DFT results

| Compound | Space group | Case | Method | Result |
|---|---|---|---|---|
| GaAl4AsSb4 | R3m | +3% biaxial strain in the (0001) plane | r²SCAN | energy relative to the unstrained structure 18.44 meV per atom; mean in-plane stress σ_∥ (positive = tensile) 3.352 GPa |
| rhombohedral BiLi₂Rb | R3̄m | - | PBEsol+D3(BJ) | E_f -0.50 eV/atom |
| BaPdCuGa | R3m | - | LDA | electronic density of states near the Fermi level (within about 0.2 eV) 0.622 states/eV per atom; mean magnitude of the group velocity on the Fermi surface 4.887 10⁵ m/s |
| tetragonal CoNiSi₂Zr | I4̄m2 | - | PET-OMat-S (machine-learned potential) | min. optical phonon freq. at Γ (imag. as negative) 159.4 1/cm |
| CdHgTe2 | Pmn21 | - | HSE06 | E_f -0.40 eV/atom |
| trigonal ordered Cd₀.₅Hg₀.₅Se₀.₂₅Te₀.₇₅ | P3m1 | - | vdW-DF3-opt1 | E_f -0.26 eV/atom |
| orthorhombic AgPd₅Ta₄ | Cmmm | - | r2SCAN+rVV10 | V/N 15.9 Å³ per atom |
| rhombohedral Al₂O₆SnSr | R3̄ | - | HLE17 | hole effective mass m_h* harmonically averaged over directions 2.602 m_0 |